First-principles data

baddeleyite-type hafnia, Sr(Hf)-Si(Hf) associate, charge -1, spin 1/2, about C1 symmetry, nucleus: Sr with 7 O at 2.27 to 2.61 Å, part of the defect, 4.41 Å from the atom with the most spin / PBEsol on HSE06 geometries (remark: this charge is never the stable one; the isotropic part lacks core polarization) / strontium-87 Fermi-contact hyperfine coupling: -5.64 MHz / ⁸⁷Sr anisotropic hyperfine coupling b (A∥ = a + 2b): -1.44 MHz
β-gallium(III) oxide, Sr(Ga) center, charge +2, spin 3/2, on the Ga site with 6 O at a mean 2.00 Å, about Cs symmetry, nucleus: Sr with 7 O at 2.33 to 2.76 Å, part of the defect, 2.38 Å from the atom with the most spin / DD-PBE0 on HSE06 geometries (remark: a lower, rearranged state exists; a state with opposed spins is lower; the ground state is unsure; the isotropic part lacks core polarization) / strontium-87 Fermi-contact hyperfine coupling: -3.47 MHz / ⁸⁷Sr anisotropic hyperfine coupling b (A∥ = a + 2b): -1.49 MHz